First-principles data

At the r2SCAN level, c-Si (Fd-3m) at a substitutional Tl doping level of 7.7×10²⁰ cm⁻³ (atomic fraction 1.56%) (neutral dopant in a -43m configuration, repeated periodically, cell clamped at the dopant-free r2SCAN lattice) (remark: not checked against measurements) shows an average Tl nearest-neighbor distance of 2.532 Å, a distance of Tl from the ideal lattice position of 0.00 Å and a mean undoped-host bond length at the substitution site of 2.357 Å.